* CaSiN2 (space group I-42d): MS1 harmonic average of the effective mass of holes over crystal directions 1.347 m₀
* Na$_2$Rb$_3$CsAs$_2$ (space group P3m1, #156): r2SCAN (remark: doubtful) harmonic average of the effective mass of holes over crystal directions 1.052 m₀
* In2Sb4S8ClF (space group Cm): r2SCAN+D3(BJ) harmonic average of the effective mass of holes over crystal directions 0.909 m₀, alloy formation enthalpy from the C2/m parent compounds InSb$_2$S$_4$F and InSb$_2$S$_4$Cl 3.351 meV/atom
* NaSbSeS (space group P2/m, #10): TASK (remark: doubtful) harmonic average of the effective mass of holes over crystal directions 0.955 m₀